According to the study of a defect (r2SCAN+rVV10, against HSE06's band edges), a Fe interstitial in In4As3P (space group No. 25) has a defect formation energy at mid-gap under the most favorable growth conditions of 1.90 eV and a formation energy of the interstitial with the Fermi level at midgap, referenced to the pure element of 1.64 eV. At the r²SCAN level, the (10-11) surface plane of Ti15IrS32 (space group No. 160) shows a surface energy γ of 0.4 J/m2. According to r2SCAN+rVV10, Li2MgCdP2 (space group P-4m2) has a formation enthalpy of -0.7 eV/atom. According to r²SCAN, Rb4CaBr6 (space group No. 167) has a bulk modulus of 14 GPa. According to r²SCAN, LiMoN2 (space group No. 194) has a mass density of 5.72 g/cm^3, a signed distance to the hull of all other phases (positive above) of 98 meV per atom, a cohesive energy of 4.84 eV/atom and a Fermi-level density of states of 0.54 per eV per atom. According to r2SCAN+rVV10, an O interstitial in Mg4Te3S (space group No. 25) has a binding energy of an extra oxygen atom to the host lattice of 1.40 eV, an effective volume of one added oxygen atom of 1.1 Å^3 and a change in total magnetic moment of the cell on adding one O atom of 0.00 Bohr magnetons. According to r²SCAN, Ag2SiSe3 (space group No. 36) has a r2SCAN high-frequency relative permittivity of 7.51. At the the study of a molecule's splitting in DFT (r2SCAN, on a path from the gas that only a learned potential relaxed) level, the (211) surface plane of Ta2Co (space group No. 140) (remark: on (211)) shows an E_a(H2(g) dissociative adsorption, r2SCAN) of 0 eV.